Calculated properties

Within r2SCAN, Cu₂CdGeTeS₃ (Cm, No. 8) (temperature: 600, carriers: holes, doping: 19) is found to have a hole drift mobility along the second-best axis at T = 600 K from AMSET of 12 cm²/Vs, a Fröhlich scattering fraction for holes in the impurity-free crystal at 600 K of 90 %, an intrinsic hole–polar-phonon scattering rate at 600 K of 106.1 per ps, an AMSET-calculated mobility at 600 K for a hole concentration of 10¹⁹ cm⁻³ of 13 cm²/Vs, a p-type conductivity at p = 10¹⁹ cm⁻³ and 600 K (AMSET) of 20 S/cm and a peak thermoelectric power factor (PF) for holes along the most favorable axis calculated with AMSET at 600 K of 40.8 μW/(cm K²).

In₂AsP (I-42d, No. 122) (temperature: 600, carriers: holes, doping: 19) was studied in r2SCAN, where its hole drift mobility along the second-best axis at T = 600 K from AMSET equals 59 cm²/Vs, its Fröhlich scattering fraction for holes in the impurity-free crystal at 600 K equals 88 %, its intrinsic hole–polar-phonon scattering rate at 600 K equals 48.6 per ps, its AMSET-calculated mobility at 600 K for a hole concentration of 10¹⁹ cm⁻³ equals 45 cm²/Vs, its p-type conductivity at p = 10¹⁹ cm⁻³ and 600 K (AMSET) equals 72 S/cm and its peak thermoelectric power factor (PF) for holes along the most favorable axis calculated with AMSET at 600 K equals 36.2 μW/(cm K²).